Crystal	Space group	Case	Functional	Result
TiO2	P3221	+2.4% biaxial strain in the (11-20) plane, other dimensions held	Buckingham (force field)	energy relative to the unstrained cell 12.34 meV/atom; mean in-plane stress, positive in tension 3.715 GPa
Na3SbS4	I-43m	+6.75% shear strain between [001] and [110]	HSE06@PBE	theoretical smallest direct gap 2.956 eV
TaNbV2N4	Pmm2	-	PET-OMat-S (machine-learned potential)	formation energy -1.2 eV/atom
orthorhombic TiWSi4	Amm2	(001) in-plane biaxial strain of +1.6%	SevenNet-0 (machine-learned potential)	volume 14 Å³/atom